Calculated properties

We ran PBE on the FeCoNi2(110) surface [Pmmm] (6.0-Å-thick slab) and found that its workfunction is 5.05 eV.
When the (11-20) surface of TiSi3C4 [P3m1] (4.7 Å film) is calculated with LDA, the workfunction is 4.84 eV.
When the (100) surface of TaTe4 [P4/mcc] (6.6 Å film) is calculated with r2SCAN, the workfunction is 4.64 eV.
When a sheet of Ta2SSe3 [Pm] (layer number N = 1) is calculated with rev-vdW-DF2 (remark: doubtful), the workfunction is 5.72 eV.
We ran PBEsol on the SrPtIn2(001) surface [Cmcm] (12.0-Å-thick slab) and found that its workfunction is 3.67 eV.
When the (110) surface of C11b Cr2Al [I4/mmm] (4.1 Å film) is calculated with PBEsol (remark: doubtful), the workfunction is 4.86 eV.
We ran vdW-DF-cx on the CaF2-type NiSi2(111) surface (15.6-Å-thick slab) and found that its workfunction is 4.58 eV. As measured, NiSi2 (Fm-3m) has a work function of 5.03 eV.
We ran PBEsol on the D0a Cu3Al(100) surface (4.2-Å-thick slab) and found that its workfunction is 4.71 eV.
When a (010) film of BaScGeSi (film thickness ~8 Å, plane indexed on the ordered lattice) is calculated with PBE, the workfunction is 3.32 eV.
When the (100) surface of InGa2B2P5 [I-4m2] (5.4 Å film) is calculated with PBEsol, the workfunction is 4.96 eV.
We ran PBE on the rock-salt LaSe(110) surface [Fm-3m] (12.8-Å-thick slab) and found that its workfunction is 2.12 eV.
We ran r2SCAN on the LaCuAl3(100) surface [I4mm] (4.3-Å-thick slab) and found that its workfunction is 4.05 eV.
We ran PBE on the CoPtSi4(11-20) surface [R-3m] (7.7-Å-thick slab) and found that its workfunction is 5.10 eV.
When a (100) film of Ta6C5Si (about 10 Å thick ({110} on the underlying cubic axes), with Mo for the outermost Ta) is calculated with PBE, the workfunction is 4.33 eV.
We ran r2SCAN on the VMoN2(10-10) surface [P-3m1] (4.8-Å-thick slab) and found that its workfunction is 4.53 eV.
When a neutral N vacancy in a sheet of HfNI (under -2% of biaxial strain in its plane, 24-atom cell) is calculated with PBEsol (remark: doubtful), the workfunction is 3.87 eV.
When a (0001) film of Mn3Ir (roughly 8 Å in thickness, outermost Mn sites occupied by Mg) is calculated with PBE, the workfunction is 4.15 eV.
We ran PBE on the Ta2W2CN3(11-20) surface [P3m1] (7.3-Å-thick slab) and found that its workfunction is 4.20 eV.
We ran PBEsol on the TiMoC(100) surface [I-4m2] (4.2-Å-thick slab) and found that its workfunction is 3.99 eV.
When the Zr2Ir(101) surface [I4/mcm] (8.5-Å-thick slab) is calculated with r2SCAN, the workfunction is 3.73 eV.
We ran LDA on the (100) surface of PtNi6 [C2/m] (5.0 Å film) and found that its workfunction is 5.03 eV.
We ran PBEsol on the (11-20) surface of Ca2P [R-3m] (10.4 Å film) and found that its workfunction is 2.97 eV.
We ran PBE on the TiNbO4(100) surface [Cmmm] (13.2-Å-thick slab) and found that its workfunction is 4.72 eV.
When the LaSn2(100) surface [Cmmm] (9.1-Å-thick slab) is calculated with PBEsol (remark: doubtful), the workfunction is 3.54 eV.
When the (010) surface of CoCuGeSi [Pmn21] (11.3 Å film) is calculated with WC, the workfunction is 4.76 eV.
We ran r²SCAN+D3(BJ) on a sheet of orthorhombic AgF2 (layer number N = 1) and found that its workfunction is 7.36 eV.
When the Co2NiSi6(100) surface [Immm] (3.8-Å-thick slab) is calculated with PBE, the workfunction is 4.70 eV.
We ran PBE on the Ru2PtNi(110) surface [P4mm] (5.7-Å-thick slab) and found that its workfunction is 5.01 eV.
We ran PBEsol on the B2 ZrRu(110) surface [Pm-3m] (4.6-Å-thick slab) and found that its workfunction is 4.12 eV.
We ran PBE on the Sb4SeTe5(010) surface [C2/m] (6.3-Å-thick slab) and found that its workfunction is 4.65 eV.
We ran PBEsol on the W3Ni(111) surface [Pm-3m] (8.9-Å-thick slab) and found that its workfunction is 5.11 eV.
We ran PBE on the (111) surface of L12 Ag3Mg [Pm-3m] (7.2 Å film) (remark: doubtful: the k-mesh, or the interpolation on it, may be too coarse) and found that its workfunction is 4.22 eV.